Simulation summary

According to PET-OMat-S (machine-learned potential), Sn8AuAg [#21] (+1% biaxial strain in the (100) plane) has a volume of 26.7 Å³/atom.
According to PBEsol, C15 Co2Yb (+3% biaxial strain in the (001) plane) has a lowest optical phonon at the zone centre (negative if imaginary) of 110.6 cm⁻¹.
According to r2SCAN+rVV10, Au5Co [#65] (remark: not the ground state) has a volume of 16.5 Å³/atom.
According to PBEsol, Ga3AlRh4Y2 [#38] has a density of states within about 0.2 eV of the Fermi level of 0.495 states/eV per atom.
According to rVV10, HgCd5S6 [#1] has a volume of 23.0 Å³/atom.
According to r2SCAN+D3(BJ), Zn4S2SeTe [#6] (remark: doubtful: it includes the strain energy of another functional's geometry) has a formation energy of -0.81 eV/atom.
At the r2SCAN level, PbCaBa2Se4 [#10] (on the lattice of Ba2CaPbTe4) shows a mean distance to the nearest neighbour of 3.331 Å and a mean distance from the Se site to its 6 nearest neighbours of 3.386 Å.
According to r2SCAN, ordered Pd2Si0.5Ge0.5 [#74] has a formation energy of -0.55 eV/atom.
At the HSE06 level, AlAgMg2Se4 [#121] (+1.6% biaxial strain in the (001) plane) shows a volume of 25.7 Å³/atom.
According to HSE06, ZnCo2V [#123] (+1.5% shear strain between [110] and [001]) has a calculated band gap of 0.00 eV.
At the rVV10 level, V2HfS4Se2 [#164] shows a formation energy of -1.07 eV/atom.
At the r2SCAN level, SbAsN6 [#146] (+1% uniaxial strain along [11-20]) shows a mean transverse strain of -0.314 %.
According to r2SCAN, NbFr2SeI3Cl2 [#8] has a mean distance from Cl to its nearest neighbour of 2.476 Å and a mean distance from I to its nearest neighbour of 2.848 Å.
At the LC-ωPBE level, Cd3ZnSTe3 [P3m1] shows a calculated band gap of 5.69 eV.
At the PET-OMat-S (machine-learned potential) level, PbSn4Te5 [#79] (remark: without LO-TO splitting) shows a highest zone-center phonon frequency of 100 cm-1.
At the r2SCAN level, RuPSe [P21/c] (+2.25% biaxial strain in the (001) plane, other dimensions held) shows a mean distance to the nearest neighbour of 2.423 Å, a shortest distance from P to its first shell of neighbours of 2.413 Å and a longest distance from P to its first shell of neighbours of 2.448 Å.